Calculated properties

Crystal & Space group & System & Theory & Remark & Result \\
\hline
tetra-auricupride (AuCu) & - & uniaxially strained by +1% along [110] & rVV10+SOC & - & lowest optical phonon at the zone centre (negative if imaginary) 137.3 cm⁻¹ \\
Ba$_2$H$_7$Mn & Cm, #8 & - & PBEsol & doubtful & electron effective mass 1.23 m_e \\
Co$_2$Ga$_2$LaZr & P$\bar{3}$m1, #164 & - & HSE06 & - & volume 18.6 Å³/atom \\
Zn2Hg2SeTe3 & Pmm2 & - & Stillinger-Weber (force field) & - & bulk modulus 50 GPa \\